Computed values

At the HSE06@PBE level, a (110) film of BeSnP2 (about 10 Å thick (on the ordered crystal's own axes), with As for the outermost P) shows an IP of 5.26 eV. According to r²SCAN, a sheet of In3GaSe3Te (remark: doubtful) has an IP of 5.86 eV. According to HSE, a 2D sheet of GeSe$_2$Sn (remark: doubtful) has an IP of 4.81 eV. According to GGA-PBE, a (110)-oriented surface of cubic Ge in Ia-3, No. 206 (7.5 Å film, hydrogen-capped) has an IP of 4.52 eV. At the LAK level, a (10-10)-oriented surface of wurtzite InSb (8.1 Å film) shows an IP of 4.74 eV. Experimentally, InSb (F-43m) has an ionisation energy of 4.8 eV (photoemission threshold). At the GGA-PBEsol level, a sheet of W3S5Te in Cm (1 layer) (remark: doubtful) shows an IP of 5.06 eV. According to DFT-LDA, the (110) surface of anatase-type ZrO2 in I41/amd (7.1 Å film) has an IP of 6.18 eV. At the PBE0@PBE level, a sheet of MoSeTe in P63mc (2 layers) (remark: doubtful) shows an IP of 4.70 eV. According to SCAN, a (100)-oriented surface of tetragonal Al$_2$As$_3$In in I-4m2, No. 119 (6.2 Å film) has an IP of 5.31 eV. At the PBE0@PBE level, a 2D sheet of monoclinic Bi$_2$Br$_3$I$_3$ in Cm, No. 8 (1 layer) (remark: doubtful) shows an IP of 7.57 eV. According to GGA-PBE, the (110) surface of beta-Y2Si2O7 in C2/m (16.1 Å film) has an IP of 6.34 eV. According to r²SCAN, a 2D sheet of InTe has an IP of 5.64 eV. According to DFT-LDA, a (010)-oriented surface of rhombohedral Pb$_5$SSe$_2$Te$_2$ in R3m, No. 160 (6.6 Å film) has an IP of 4.80 eV. According to r²SCAN, a (010)-oriented surface of monoclinic Ge$_2$N$_4$Si in P2$_1$/m, No. 11 (7.6 Å film) has an IP of 6.09 eV. At the r²SCAN level, the (11-20) surface of LaYO3 in P-3m1 (5.6 Å film) (remark: doubtful: the cell's symmetry or starting geometry may have kept it from a lower structure) shows an IP of 3.93 eV. At the GGA-PBEsol level, the (11-20) surface of CuPt-ordered InGaP2 in R3m (6.1 Å film) shows an IP of 5.32 eV.